DFT-PBEsol run on Fe₂Pt₃ (space group I4/mmm), on the lattice of Fe2Ni3 finished: lowest optical phonon at the zone centre (negative if imaginary) = 120.5 cm⁻¹